When Ga1 In1 P2 (Cm) is calculated with PET-OMat-S+D3(BJ) (machine-learned potential), the ΔH_f is -0.28 eV/atom. When Al1 C3 Hf2 Ta2 (P6_3/mmc) is calculated with BEEF-vdW, the ΔH_f is -0.79 eV/atom. We ran r²SCAN+SOC on Au1 In1 Sc1 (P-62m) (remark: doubtful: it includes the strain energy of another functional's geometry) and found that its ΔH_f is -0.78 eV/atom. When Ag1 Sn1 Y1 (P6_3mc) is calculated with WC (remark: doubtful: it includes the strain energy of another functional's geometry), the ΔH_f is -0.67 eV/atom. When HfAu5 (Cmmm) is calculated with hybrid DFT (HSE06) (remark: doubtful: it includes the strain energy of another functional's geometry), the ΔH_f is -0.25 eV/atom. When Co7 Cu4 Ru3 (P3m1) is calculated with DFT (r2SCAN), the ΔH_f is 0.14 eV/atom. When HfSnPtS6 (P312) is calculated with rVV10, the ΔH_f is -0.82 eV/atom. We ran BEEF-vdW on Ga4AlBAs4Sb2 (Cm) and found that its ΔH_f is -0.16 eV/atom. When InAg3Ga4S8 (P4/m) is calculated with DFT-PBEsol, the ΔH_f is -0.46 eV/atom. We ran DFT (r2SCAN) on As1 Ir4 S4 Sb3 (R3) and found that its ΔH_f is -0.61 eV/atom. We ran DFT (r2SCAN) on Pt1 Ru3 Zn1 (C2/c) and found that its ΔH_f is 0.02 eV/atom. When Ag2 Mn1 Sb1 Se4 (Pmn2_1) is calculated with DFT-PBEsol, the ΔH_f is -0.11 eV/atom.